Computed values

HSE06 hybrid DFT predicts that BeAl$_6$O$_{10}$ in P2$_1$/c has a computed band gap of 7.46 eV.
evGW0 predicts that AuTeI in P2$_1$/c (on the r2SCAN+rVV10 structure) has a computed band gap of 1.62 eV. Experimentally, it has an optical gap of 0.9 eV (approximate value, spectral reflectance).
LAK predicts that FeSi-type OsSi has a computed band gap of 0.75 eV. Experiment gives OsSi (P213) a band gap of 0.34 eV (direct).
PBEsol-1/2 predicts that rock salt NaBr in Fm$\bar{3}$m (on the r2SCAN+rVV10 structure) has a computed band gap of 6.49 eV. Experiment gives NaBr (Fm-3m) a band gap of 7.5 eV (NaCl structure, approximate value).